Computed values

InSb₄Te₇ (P3̄m1), (0001) biaxial strain, ε = +0.8% / rev-vdW-DF2 / N(E) within ~0.4 eV of E_F: 0.281 states/eV per atom / energy relative to the unstrained structure: 0.799 meV atom⁻¹ / ⟨σ_∥⟩ (tension positive): 0.414 GPa